Calculated properties

- Si(100)-(2×1), with one H on each dimer atom, reaction B2H6 → B2H5* + H* (opening one of the surface's Si-Si bonds), 1.18 nm² cell, gas at 10 Pa: transition-state theory on optB88-vdW//r2SCAN+rVV10 (remark: r2SCAN+rVV10 missed its lab check on sticking probabilities; a lower path may exist; with estimated vibrations) log10 of the rate constant from the adsorbed state in s⁻¹ at 250 °C -14.5
- isolated system of one neutral selenium atom and one neutral rubidium atom, energies in the center-of-mass system, collision at zero impact parameter, lowest state found: scalar-relativistic CCSD(T) (remark: not checked against measurements) turning-point distance for a collision energy of 1 eV 2.124 Å, turning-point distance for a collision energy of 3 eV 1.990 Å, turning-point distance for a collision energy of 10 eV 1.735 Å, turning-point distance for a collision energy of 30 eV 1.439 Å, turning-point distance for a collision energy of 100 eV 1.129 Å, turning-point distance for a collision energy of 300 eV 0.856 Å
- a-HfO2/a-SiO2 capacitor with TiN(001) top and bottom electrodes and an extra 1.7 O atoms per nm², N atom (bonded to 6 Ti at 2.00 to 2.21 Å; bonded to the added Ti; in the electrode's outer plane against the amorphous HfO2) at Ti on Hf's site (2.1 Å into the amorphous HfO2 from the electrode's outer plane) in a stack: r²SCAN (remark: one small model of the interface; includes a wider rearrangement of the stack) ground-state QTAIM charge of N -1.81 e
- reaction Ru(chd)* → Ru(cyclo[CH2CHCHCHCHCH])* + H* on Ru(0001), chd: 1,3-cyclohexadiene: harmonic transition-state theory on r2SCAN+rVV10//rev-vdW-DF2 (remark: the same calculation in rev-vdW-DF2 missed its lab check on barriers; the barrier may be too low, as DFT didn't follow the whole path) log10(k_1/s⁻¹), forward step, T = 200 °C 8.2, log10(k_1/s⁻¹), forward step, T = 300 °C 9.1, log10(k_1/s⁻¹), forward step, T = 400 °C 9.7, base-10 logarithm of the per-site reverse rate constant in s⁻¹ at 300 °C and unit coverages 3.5